First-principles data

Ba₂CuUS₅ (barium copper uranium sulfide) (Cmc2₁) by r2SCAN+rVV10 -> mean Ba Bader volume 25.9 Å^3, mean Cu Bader volume 13.6 Å^3, mean U Bader volume 18.7 Å^3, mean S Bader volume 28.8 Å^3
CaCo₂As₂ (calcium cobalt arsenide) (P4/nmm) by DFT-r2SCAN -> mean Ca Bader volume 12.8 Å^3, mean Co Bader volume 13.6 Å^3, mean As Bader volume 20.3 Å^3
Ba₃Mg₂ intermetallic (P-3m1) by DFT-r2SCAN -> mean Ba Bader volume 43.8 Å^3, mean Mg Bader volume 58.1 Å^3
YScBiTe (yttrium scandium bismuth telluride) (R3m) by r2SCAN+rVV10 -> mean Y Bader volume 19.1 Å^3, mean Sc Bader volume 12.5 Å^3, mean Bi Bader volume 41.1 Å^3, mean Te Bader volume 40.5 Å^3
Ba3In2As4 (Pnnm) by r2SCAN+rVV10 -> mean Ba Bader volume 28.9 Å^3, mean In Bader volume 24.2 Å^3, mean As Bader volume 38.6 Å^3
Rh₂FeSi (rhodium iron silicide) (I4/mmm) by DFT-r2SCAN -> mean Rh Bader volume 15.4 Å^3, mean Fe Bader volume 9.5 Å^3, mean Si Bader volume 11.3 Å^3
Dy2InGe2 (P4/mbm) by DFT-r2SCAN -> mean Dy Bader volume 17.9 Å^3, mean In Bader volume 26.7 Å^3, mean Ge Bader volume 25.0 Å^3
SrRuSi3 (I4mm) by DFT-r2SCAN -> mean Sr Bader volume 16.8 Å^3, mean Ru Bader volume 22.0 Å^3, mean Si Bader volume 17.3 Å^3
C₆H₄Cl₂CuN₂S (P2₁/m) by r2SCAN+rVV10 -> mean Cu Bader volume 10.4 Å^3, mean C Bader volume 10.4 Å^3, mean N Bader volume 12.3 Å^3, mean H Bader volume 5.8 Å^3, mean S Bader volume 17.6 Å^3, mean Cl Bader volume 27.9 Å^3
ScV₂O₆ (scandium vanadium oxide) (Cm) by r2SCAN+U -> mean Sc Bader volume 8.9 Å^3, mean V Bader volume 7.5 Å^3, mean O Bader volume 15.6 Å^3
Cu₂RhGe (copper rhodium germanide) (Fmmm) by DFT-r2SCAN -> mean Cu Bader volume 11.2 Å^3, mean Rh Bader volume 15.6 Å^3, mean Ge Bader volume 13.3 Å^3
Y₆Pt₅Cu intermetallic (Immm) by DFT-r2SCAN -> mean Y Bader volume 14.7 Å^3, mean Pt Bader volume 28.7 Å^3, mean Cu Bader volume 21.4 Å^3